## bare monoclinic ZrO2(001), etch step *ZrF + HF(g) → *ZrF-F + H (on 1 O), where F is shared with Zr (HF splitting its H-F bond; once the site has reacted with 1 HF), 1.07 nm² cell
rev-vdW-DF2//r²SCAN+rVV10 results
remark: not checked against measurements; the surface is metastable, as it has a lower form
initial-state adsorption energy Ead (negative for binding): -0.72 eV
energy of the product state with respect to the non-interacting reactants: -2.27 eV

## 4H-SiC, pair made of substitutional vanadium on the Si site and the C self-interstitial, 4H polytype, charge +3, Cs symmetry, local vibrational mode: the 3rd highest of 4, mostly of atoms other than the defect's C, in a phonon gap
r2SCAN results
remark: its lab check passed, but had no case like this
harmonic vibrational frequency: 677 1/cm
harmonic vibrational wavenumber after ¹²C → ¹³C isotopic substitution of the defect's C: 676 1/cm
harmonic wavenumber for ¹²C → ¹³C substitution at a site 1.41 Å from the C atom of the defect: 663 1/cm

## amorphous In-Ga-Zn oxide (In:Ga:Zn = 1:1:2), O atom (neighbours Ga at 1.82 Å (which has 4 O), Zn at 1.95 Å (4 O), In at 2.11 Å (5 O)), defect-free, quenched sample 5, 1 eV broadening, energy scale calibrated to ZnO's measured peak
r²SCAN with half a core hole results
remark: not checked against measurements; a learned potential made the glass
absolute height of the 1st of 2 peaks in the oxygen K-edge absorption spectrum: 1.06 Mb
O K-edge XAS intensity at the top of peak 2 of 2 (as a cross section): 0.45 Mb

## non-crystalline Si3N4 with surface concentrations [NH2] = 4.3 nm⁻² and [NH] = 4.3 nm⁻², etch step (*N)SiF3 + H2O(g) → *NH + SiF3(OH)(g) (H2O breaking the last Si-N back bond; once the site has reacted with 2 HF), at the silicon atom originally bound to fluorine at 1.58, 1.58 and 1.58 Å and to nitrogen at 1.67 Å, with the 1.67 Å bond being cleaved, 1.16 nm² slab model
rev-vdW-DF2//r²SCAN+rVV10 results
remark: not checked against measurements; one patch of a glass that a learned potential made; one site of one small amorphous model; the surface is metastable, as it has a lower form
initial-state adsorption energy Ead (negative for binding): -0.42 eV

## the gas-phase protolysis Pt(MeCp)(CH3)3 + CH3CH2OH → Pt(CH3CH2O)(MeCp)(CH3)2 + CH4
ωB97X-D3(BJ) results
ΔS‡ (298 K, 1 bar, singlet path, vs. separated reactants): -176.2 J/(mol K)
ΔZPE‡ (singlet, relative to separated reactants): -9.5 kJ mol⁻¹

## wurtzite GaN (P63mc, hexagonal), pair made of substitutional B on the Ga site and substitutional Sn on the Ga site (BGa–SnGa), charge +1, atom: Sn with 4 N at 2.04 to 2.08 Å, part of the defect
r²SCAN ΔSCF results
remark: such values missed their lab check, which had only other elements
Sn 3d core-level shift with respect to Sn_Ga in the +1 charge state: 0.00 eV
initial-state component of the Sn 3d XPS chemical shift, referenced to tin substituting for gallium in the +1 charge state: 0.02 eV
final-state contribution to the Sn 3d core-level shift relative to Sn on the Ga site in charge state +1: -0.02 eV

## added Pd atom in a-SiN:H (H content 20 at.%), q = 0 e, averaged over the simulation cells
r²SCAN+rVV10 on r²SCAN geometries results
remark: not checked against measurements; the glass is a bond-switching model; the guest binds to a flaw of the glass in some cells
migration barrier over 10 Å from the lowest-energy site: 1.47 eV

## Al2Pt (Fm-3m, cubic), unsupported 2.92-nm-thick nanosheet with (110) faces, made, 14-layer slab at 300 K, current in the [001] direction
RPBE on rescaled r²SCAN geometries results
remark: not checked against measurements
ballistic-limit G/W: 26.0 G₀/nm
ballistic conductance per unit cross-sectional area: 0.680 ×10¹⁵ S/m²
ballistic conductance per unit area relative to bulk: 0.757
σ/σ_bulk (same constant τ): 0.554

## an extra W atom in hydrogenated amorphous carbon (a-C:H) with 36% H, charge 0, mean over cells' lowest sites
r²SCAN+rVV10 on r²SCAN geometries results
remark: not checked against measurements; the glass is a bond-switching model; the glass settled further in some cells; an electronic state is unsure
solution energy with bulk tungsten as the reference state: 2.96 eV
incorporation energy relative to an isolated W atom: -5.39 eV

## crystalline Si(001) with a nitrided SiO2 overlayer, Si atom (bonded to 1 N at 1.63 Å, 1 O at 1.66 Å and 2 Si at 2.36 Å; bonded to the added N; 1.2 Å into the Si from the interface) at a regular Si-Si bond with added N (charge 0; spin moment 1 μB; 1.2 Å into the Si from the interface) in a stack
HSE06 results
remark: one small model of the interface
silicon partial atomic charge (IAO scheme, ground state): 0.96 e

## clean hexagonal La2O3(0001), ordered monolayer of the thiol C4H10S (R-SH → RS* + H*, R = butyl, H* on a surface anion)
optB88-vdW on rev-vdW-DF2 geometries results
remark: this kind of calculation missed its lab check; at one density or more, includes a rearrangement of the surface
most favourable monolayer density in terms of energy per molecule (of 2.99, 3.74 and 4.99): 3.74 molecules/nm²

## Si_Cu substitutional defect at the Σ5(210)[001] STGB in fcc Cu, one Si atom per 0.14 nm² of GB area, tension normal to the GB at 0 K, lateral lattice parameters fixed, 30-site bicrystal, minimum width 3.6 Å, GB spacing 12 Å
RPBE results
remark: not checked against measurements; the boundary with Si gave way in part first, so it may depend much on the loading steps; too small to tell from the scatter between runs
theoretical tensile strength change compared with the solute-free boundary: -8.1 %

## AlN:Se (P63mc, [Se] = 3.0×10²¹ cm⁻³, 6.25% of N sites), neutral dopants in a periodic supercell, undoped r2SCAN lattice parameters, without SOC
HSE06 on r²SCAN geometries results
remark: not checked against measurements; the structure may be peculiar to so small a cell
theoretical E_LUMO − E_HOMO of the doped cell over the sampled k-points: 1.521 eV

## MoP (P-6m2, hexagonal), WC-type, (0001)[2-1-10] shear, other stress components relaxed
r2SCAN results
length of the most stretched Mo–P bond at 17.5% shear strain: 2.689 angstrom
length of the most stretched Mo–P bond at 21% shear strain: 2.745 angstrom

## layered hexagonal (held flat) GaN with Zn on 8.33% of the cation sites and Sn on 8.33% of the cation sites, stress-free, one quasi-random Ga40Zn4Sn4N48 cell
r²SCAN+rVV10 results
crystal volume per cation-sublattice site: 22.87 Å3
c/a lattice parameter ratio: 1.425

## zincblende AlAs (F-43m, cubic), pair made of substitutional Be on the Al site and an As vacancy (BeAl–VAs), lowest-energy configuration for each charge state
DD-r²SCAN results
remark: not checked against measurements
transition level ε(+2/0) measured from the VBM: 0.71 eV
d(ET − EV)/dp, +2/0 level: -87 meV/GPa
linear pressure coefficient of E_CBM − ε(+2/0): 68 meV/GPa

## a (101) superlattice of rutile TiO2 and SnO2, 3 and 1 cation planes in turn, stress-free, space group P21/c, the ideal rutile cell's axes, single domain at 0 K and fixed strain
LDA results
remark: the same calculation in r2SCAN+rVV10 missed its lab check; the rutile cell can't hold a distortion that may lower it; functionals disagree on whether it's polar; undoped rutile TiO2 comes out much too soft
smallest principal static dielectric constant εs,min: 41.6
intermediate principal static dielectric constant: 85.9
static dielectric constant εs (largest principal component): 146

## a-In–Ga–Zn–O with cation ratio In:Ga:Zn = 2:2:1, Zn atom (bonded to 4 O; 2.98 Å from the defect) at interstitial H (charge +1; as a hydroxyl; nearest metals In at 2.7 Å, Zn at 2.9 Å, In at 3.0 Å, Zn at 3.0 Å and In at 3.0 Å)
r2SCAN results
remark: such values missed their lab check; a learned potential made the glass; includes a lasting rearrangement of the glass; the sign means little, as η is near 1
⁶⁷Zn quadrupolar coupling constant C_Q: -23.6 MHz
quadrupolar asymmetry: 0.99

## Sr-site-substituted SrTiO3 in the perovskite structure (2 Pb per 8 f.u.), one quasi-random supercell, relaxed to zero stress, SG Pm
r²SCAN+rVV10 results
remark: not checked against measurements
effective coordination number of Sr: 11.6
maximum Sr displacement from the ideal position: 0.11 angstrom
avg. bond distance for Ti: 1.945 angstrom
length of the shortest bond to any titanium atom: 1.861 angstrom
effective coordination number of Ti: 5.8
maximum Ti displacement from the ideal position: 0.13 angstrom

## beta-Ga2O3 (C2/m), S on O's site next to Zn on Ga's site, charge 0, spin 1/2, on the Ga site with 4 O at a mean 1.84 Å and the O site with 3 Ga at a mean 1.91 Å, about Cs symmetry, nucleus: Ga with 4 O at 1.83 to 1.88 Å, 3.21 Å from the atom with the most spin, mean of 2 alike
PBEsol on HSE06 geometries results
remark: this charge is never the stable one; the isotropic part lacks core polarization
isotropic hyperfine parameter a(⁶⁹Ga): -11.8 MHz
b(⁶⁹Ga) (axial hf term, A∥ = a + 2b): 0.29 MHz

## an O vacancy with added 2 H near the interface of Hf0.5Zr0.5O2/SiO2 on Si(001), 0.1 Å into the amorphous SiO2 from interface 2, the first interface of SiO2 with Hf0.5Zr0.5O2
HSE06 results
remark: one site in one model
spin-only total magnetic moment of the supercell, charge state 0: 0.00 Bohr magnetons

## amorphous In-Zn oxide (In:Zn = 5:1), Zn atom (bonded to 4 O at 1.93 to 2.05 Å), defect-free, quenched sample 7
LAK on r²SCAN geometries results
remark: such values missed their lab check; a learned potential made the glass; the sign means little, as η is near 1
⁶⁷Zn quadrupolar coupling constant C_Q: 23.6 MHz

## cubic ZnS, pair made of substitutional Al on the Zn site and a Zn vacancy (AlZn–VZn), charge -1, atom: S with 1 Al at 2.21 Å and 2 Zn at 2.31 Å, 2.2 Å from the defect
HSE06 ΔSCF on r²SCAN geometries results
remark: such values missed their lab check, which had only other elements
S 2p core-level binding energy shift from the defect-free crystal: -0.68 eV

## reaction SiI* + H* → HI* + Si* on Si-terminated TaSi2(10-12) precovered with 7.9 Si per nm², simulation cell of 1.53 nm² in the surface plane
RPBE//rev-vdW-DF2 results
remark: not checked against measurements; the surface itself rearranges
energy of reaction with all species adsorbed separately: 1.18 eV